* Ba3SiO (space group Pm-3m): r²SCAN E_form -1.4 eV/atom